Computed values

Within PBEsol on r2SCAN geometries, F on O's site (3.8 Å into the orthorhombic Hf0.5Zr0.5O2 from the electrode's outer plane that the polarization points towards; nearest its centre are F at 0.0 Å, Hf at 2.1 Å and Zr at 2.2 Å) in a stack of orthorhombic Hf0.5Zr0.5O2 between TiN(111) electrodes with 5.6 more O per nm² (remark: atoms' shifts narrowly missed their lab check; one small model of the interface; the oxide has a head-to-head domain wall) is found to have an initial-state Hf 4f BE with the defect minus that without it, for one atom 3.5 Å from the defect center of 0.05 eV.

Within LAK on r2SCAN geometries, an H atom (neighbours Ga at 1.58 Å (which has 3 O), Ga at 2.13 Å (3 O); nearest O at 2.58 and 2.76 Å) at an O vacancy holding one H (charge 0; as H on metal; the missing O was bonded to 1 In and 2 Ga; nearest metals Ga at 1.8 Å, Ga at 1.9 Å, In at 2.5 Å, In at 3.3 Å and Ga at 3.4 Å) in amorphous In-Ga-O with In:Ga = 1:2 (remark: not checked against measurements; a learned potential made the glass; this form is never the stable one in HSE06) is found to have an A_iso(¹H) of 48.8 MHz, an A_min(¹H) (hyperfine principal value of smallest magnitude) of 39.2 MHz, a ¹H hyperfine coupling tensor principal component (intermediate in magnitude) of 39.8 MHz and a ¹H HFCC (largest-magnitude principal component) of 67.5 MHz.

A Cl atom (bonded to Hf of the surface) of reacted HfCl4 (split into Cl3Hf (on Hf and O) and Cl (on Hf)) on bare a-HfO2 (adsorbate coverage of 0.84 per nm²) was studied in r2SCAN+rVV10 (remark: one small patch, and a learned potential made the glass; other products may be lower), where its adsorbate–substrate bond distance d(Cl–Hf) equals 2.39 Å and its height above the topmost non-hydrogen atom of the adsorbate-free surface equals 0.4 Å.

Within RPBE, an isolated Os adatom on Ru(0001) (remark: the same calculation in r2SCAN+rVV10 missed its lab check on barriers) is found to have an Ed (hopping, easiest direction) of 0.650 eV.

the gas-phase abstraction Mo((CH3)3CN)2(N(CH3)2)2 + CH3 → Mo(CH3C(CH2)(CH3)N)((CH3)3CN)(N(CH3)2)2 + CH4 was studied in PBE0-D3(BJ)//ωB97X-D3(BJ) (remark: the same calculation in ωB97M-V missed its lab check on activation energies), where its 298 K activation enthalpy for the doublet channel measured from the separated-reactant asymptote equals 34.3 kJ mol⁻¹.

An O atom (bonded to 2 Ga and 1 Zn at 1.83 to 2.01 Å) in amorphous Ga-Zn-O with Ga:Zn = 1:1 (non-defective cell, melt-quench realization 4) was studied in r²SCAN (remark: such values missed their lab check; a learned potential made the glass), where its ¹⁷O QCC (C_Q) equals 3.91 MHz and its quadrupolar asymmetry equals 0.60.

Within r2SCAN+rVV10, the etch step *Ga + *OH + HF(g) + NH3(g) → *Ga-F + H2O(g) + NH3(g) (HF turning OH into H2O, with NH3 as the proton's relay) on GaN(0001) surface with 3/4 ML OH and 1/4 ML H2O atop the surface Ga atoms (1.05 nm² supercell) (remark: the polar slab has an unscreened field; the surface is metastable, as it has a lower form) is found to have a zero-point contribution to E_coads of both molecules before reaction of 0.19 eV and a zero-point vibrational energy correction to the overall reaction energy, separated reactants to separated products of 0.01 eV.

Within r2SCAN on PBEsol geometries, Ru on Nb's site at the 1/2⟨111⟩ screw dislocation in Nb (Im-3m) (Burgers vector 1/2⟨111⟩, line along ⟨111⟩, one defect per 8.5 Å of line) (remark: this method missed its lab check in other metals; only the best place tried, as it's hardly bound or is repelled) is found to have a binding energy to the dislocation (positive = attractive) of -0.04 eV.

HfO2 + 3.12 at.% Ba + 6.25 at.% Ta (cation basis), orthorhombic Pbca, antipolar (zero stress, one Hf29Ta2BaO64 special quasirandom structure (SQS)) was studied in r²SCAN (remark: not checked against measurements), where its minimum pseudocubic lattice parameter equals 5.024 Å, its intermediate-length cell edge in the pseudocubic setting equals 5.084 Å and its longest pseudocubic lattice parameter equals 5.245 Å.

the reaction TiCpCl3* → Ti(cyclo[CCHCHCHCH])Cl3* + H* on Al-terminated Al3Ti(110) precovered with 2.9 CH3CH(CH2)CH3 per nm² (supercell area of 1.4 nm²) was studied in r2SCAN+rVV10//rev-vdW-DF2 (remark: the same calculation in rev-vdW-DF2 missed its lab check on clean surfaces' barriers; the layer rearranges into a higher form than its reference, and a lower one may exist; the search may have missed a lower arrangement of the layer), where its change in transition-state energy from the clean surface, with both energies relative to the gas equals 0.15 eV.

Within RPBE, a 5-atom Al cluster on bare C54-TiSi2(001) (most stable configuration found, no reaction with the surface) (remark: the same calculation in r2SCAN+rVV10 missed its lab check; the thin slab distorts; the surface is metastable, as it has a lower form) is found to have a formation energy per metal atom (reference: bulk metal) of 0.00 eV, an Eb/n relative to isolated gas-phase atoms (positive = bound) of 3.16 eV and an energy to split into supported clusters of 3 and 2 atoms of 0.26 eV.

Hf(HN(CH3)2)(N(CH3)2)2Cp(NH) adsorbed on Hf/N-terminated HfN(100) was studied in rev-vdW-DF2 (remark: some starts fell apart, so it may be short-lived), where its Hf–C bond distance in the adsorbate equals 2.64 Å and its longest intra-adsorbate C-C bond length equals 1.44 Å.

Within optB88-vdW//rev-vdW-DF2, the dissociation of adsorbed SiH3SiH2 into adsorbed SiH3 and SiH2 on Ni/Si-terminated NiSi(010) (lattice parameters b < a < c) (remark: the same calculation in rev-vdW-DF2 missed its lab check; further bonds break past the saddle) is found to have an ETS − EIS, with the adsorbed reactant as initial state of 0.30 eV.

Within LAK ΔSCF on r2SCAN geometries, an O atom (neighbours In at 2.15 Å (which has 5 O), In at 2.23 Å (5 O), In at 2.29 Å (6 O), In at 2.33 Å (5 O)) in amorphous In-Ga-Zn-O (In:Ga:Zn = 10:1:1) (non-defective cell, melt-quench realization 6) (remark: not checked against measurements; a learned potential made the glass) is found to have a ΔEB(O 1s) with respect to the pristine-film O average of 0.14 eV.

Within DD-PBE0 on r2SCAN geometries, an extra La atom in amorphous Y2Si2O7 (charge +3, Fermi level at mid-gap, mean over cells' lowest sites) (remark: not checked against measurements; a learned potential made the glass) is found to have a solution energy (atomic La reference) of -9.15 eV.

the reaction Ni(PF3)* → Ni* + PF3* on Ni-terminated δ-Ni2Si(100) (axes b < a < c) precovered with 15.3 Si per nm² (supercell area of 1.05 nm²) was studied in r2SCAN+rVV10//rev-vdW-DF2 (remark: the same calculation in rev-vdW-DF2 missed its lab check on clean surfaces' barriers; it binds differently on the clean surface; the clean surface's value is doubtful), where its change in transition-state energy from the clean surface, with both energies relative to the gas equals 0.52 eV.

Within r2SCAN on r2SCAN+rVV10 geometries, 2H-WSe2 (P63/mmc) with Si on 2.08% of the Se sites (6.7×10²⁰ cm⁻³) (bulk layered crystal, periodic array of neutral dopants, at the undoped r2SCAN+rVV10 lattice, no spin-orbit coupling) (remark: not checked against measurements) is found to have a calculated mean in-gap impurity-band position ⟨EIB⟩ − E_VBM of 0.72 eV, a calculated offset from the valence band maximum to the bottom of the in-gap dopant band of 0.66 eV, a calculated in-gap impurity band maximum above the valence band edge of 0.85 eV, a degree of filling of the impurity band in the forbidden gap of 0.0 %, a Si character of the in-gap impurity band of 26 % and an in-gap IB weight on the NN atoms of Si of 24 %.

The recoil ejection of TiF2 from the surface of initially bare TiN(100), then modified (N replaced by 3 F: 1.4 per nm²) (kick along the outward normal to the group TiF2 as a whole with ligands that it shared with its neighbours, which has 4 Ti-N and 4 F-Ti bonds to the surface and whose Ti lies 1.79 Å below the highest atom, 0.71 nm² cell at 0 K) was studied in r2SCAN molecular dynamics (remark: not checked against measurements; a weaker kick sends it skimming sideways, and might free it in the end; the threshold for a recoil of one of its atoms alone could be quite different), where its minimum recoil kinetic energy needed to escape the surface equals 8.92 eV and its ratio of the recoil energy threshold to the removal energy with atoms held fixed equals 0.98.

the surface reaction H2(ad) → 2 H(ad) on Rh(211) with coadsorbed acetylacetonate (acac) at 2.2 nm⁻² (1.78 nm² cell, acac: acetylacetonate) was studied in rev-vdW-DF2, where its d(H–H) at the saddle point for the bond being cleaved equals 1.05 Å, its abs(ν_imag) at the TS, rigid slab equals 483 cm-1, its net Bader charge of the adsorbate at the transition state equals 0.00 e and its zero-point energy correction to the forward activation energy equals -0.06 eV.

The band of the skeletal bend at N bonded to two C and two W (mixed with the skeletal bend at W bonded to N and 10 W; the 3rd highest in wavenumber of 3 such; one mode per cell) at the reacting site after the step SiMe3(NMe2) → SiMe3* + NMe2* on bare W(110) (1.1 nm² cell) was studied in r2SCAN+rVV10 (remark: such values missed their lab check in r2SCAN+rVV10; the product may have lower forms), where its harmonic vibrational wavenumber ν̃ equals 316 cm-1 and its harmonic wavenumber after deuteration (H → D) equals 286 cm-1.

Substitutional Sb paired with the C interstitial in Si-I (total magnetic moment 0 μB for q = +1 and 1 μB for q = 0) was studied in HSE, where its charge-state transition level (+/0) referenced to the VBM equals 0.67 eV and its donor ionization energy (+/0) equals 0.48 eV.

O-site As in YAG (Al5O12Y3) was studied in DD-RSH-CAM (remark: an unsure finite-size correction; the carriers may be the host's own; a charge may not be stable; the host's gap may be too wide; this method missed its lab check), where its charge-state transition level (7+/5+) referenced to the VBM equals 1.61 eV and its charge-state transition level (7+/5+) under the CBM equals 6.47 eV.

Within non-spin-polarized r2SCAN+rVV10//rev-vdW-DF2, the reaction Al(MeCp)Cl2* → AlCl2* + (MeCp)* on D023-ZrAl3(110) (remark: the same calculation in rev-vdW-DF2 missed its lab check; these minima needn't be the lowest) is found to have a forward barrier height from the neighboring reactant-side minimum to the saddle point of 0.117 eV and a reverse barrier height measured from the first local minimum past the saddle point of 0.081 eV.

Within HSE06 on r2SCAN+rVV10 geometries, WS2, 6 layers, AbA CaC AbA BcB AbA BcB stacking (sites labeled bottom to top, uppercase for anions and lowercase for cations) (remark: not checked against measurements) is found to have a layer-projected weight of the conduction band minimum (CBM) on layer 5 from the bottom of 0.00 % and a layer-projected weight of the conduction band minimum (CBM) on layer 6 from the bottom of 0.00 %.

the first transition state in the aqueous cleavage of the Si-Cl bond of Si(SiH3)3-Cl (a cluster model of silicon after a halogen's etch) by HF (4 further explicit waters, etchant at 1 mol/L, associative path; at this point: Si-F forms and H transfer) was studied in B3LYP-D4/C-PCM, where its distance between the central Si and the leaving Cl equals 2.214 Å, its magnitude of the imaginary vibrational frequency equals 151 cm-1, its r(Si–F, forming) equals 2.421 Å and its angle between the incoming and leaving groups at the reaction center equals 177 deg.

Cl_S-doped wurtzite CdS (P63mc, 2.78% of S sites, 5.5×10²⁰ cm⁻³) (non-SOC calculation, ordered array of charge-neutral dopants, undoped r2SCAN+rVV10 cell parameters) was studied in TASK on r2SCAN geometries (remark: not checked against measurements), where its penetration of the Fermi level into the conduction band of the impurity-free host with as many electrons in a uniform positive background equals 0.829 eV.

Within r2SCAN+rVV10, the reaction O-H* + ScCp3 → O-Sc(C5H5)2* + CpH (first ligand exchange) on α-cristobalite SiO2(101) slab with 4.9 single Si–OH groups per square nanometer of surface (cell area 1.63 nm²) is found to have a ZPE correction to the activation energy relative to the adsorbed state of -0.11 eV, a vibrational zero-point contribution to the saddle-point energy relative to the reactants at infinite separation of -0.15 eV and a change in zero-point energy from isolated reactants to isolated products of -0.05 eV.

Within transition-state theory on r2SCAN+rVV10, the reaction Ge-Ge + H2S → Ge-SH + H-Ge of one molecule with one Ge-Ge bond in amorphous-phase GeSe (at one 2.5 Å bond picked for a low product and as typical, with the attacked Ge bonded to 3 Se and 1 Ge, and the leaving Ge to 4 Ge at angles of 82°, 107° and 112° to the bond) (remark: not checked against measurements; a learned potential made the glass; no tunnelling or back reaction) is found to have a log₁₀ A (pre-exponential factor A in s⁻¹, with zero-point correction, 900 °C) of 12.9.

A Zn atom (neighbours O at 1.81, 1.86 and 2.01 Å; nearest metal In at 2.82 Å; 2.73 Å from the defect) at an O vacancy (charge +2; the missing O was bonded to 1 Ga and 2 Zn; nearest metals Zn at 2.0 Å, Ga at 2.4 Å, Zn at 2.7 Å, Zn at 2.8 Å and Ga at 3.3 Å) in amorphous In-Ga-Zn-O (In:Ga:Zn = 2:1:3) was studied in r²SCAN (remark: not checked against measurements; a learned potential made the glass; includes a lasting rearrangement of the glass; without the cell's charged background, about 0.2 eV higher per unit of positive charge; with the core hole its sign may differ), where its initial-state Zn 1s core-level shift (CLS) from the mean Zn binding energy in the defect-free film equals 0.73 eV and its initial-state Zn 1s core-level binding energy shift relative to the same atom in the defect-free structure equals 1.10 eV.

AlP (F-43m) with Si on 3.12% of the P sites (7.6×10²⁰ cm⁻³) (periodic array of neutral dopants, at the undoped r2SCAN lattice, site symmetry -43m, no spin-orbit coupling) was studied in TASK on r2SCAN geometries (remark: not checked against measurements; another form is close in energy, and other methods may prefer it; its carriers are neither clearly free nor bound; the valence band edge is ill-defined), where its calculated average position of the spin-majority impurity-derived gap band with respect to the valence band top equals 0.12 eV, its calculated lower edge of the majority-spin in-gap impurity band relative to the VBM equals 0.00 eV, its calculated highest energy of the dopant-induced gap band in the majority spin channel with respect to the VBM equals 0.22 eV, its degree of filling of the spin-majority impurity band in the forbidden gap equals 100 %, its projection of the spin-up (majority) in-gap impurity band onto the Si atom equals 17 % and its proportion of the impurity-induced majority-spin gap states on the silicon atom's nearest neighbours equals 11 %.

Within HSE, Al2O3/Al0.25Ga0.75N(0001) interface with a nearby aluminum vacancy (4.1 Å into Al0.25Ga0.75N from interface 2, N-polarity (000-1) face of Al0.25Ga0.75N touching Al2O3, 4 bonds to N) (remark: one site in one model; this method missed its lab check) is found to have a disproportionation energy U_eff for 2 D^q → D^(q+1) + D^(q−1), q = -1 of 0.50 eV and a disproportionation energy U_eff for 2 D^q → D^(q+1) + D^(q−1), q = -2 of 0.42 eV.

Within HSE, P-site Ga in zinc-blende InP (F-43m) (charge -1, spin 1/2, about C1 symmetry, nucleus: P with 4 In at 2.56 to 2.58 Å, 4.21 Å from the atom with the most spin) is found to have a Voronoi atomic spin population ρ of 0.066 electrons, an integrated s spin density inside the atomic PAW sphere of 0.004 electrons, a Np↑ − Np↓ in the atom's PAW sphere of 0.033 electrons and an integrated d spin density inside the atomic PAW sphere of 0.001 electrons.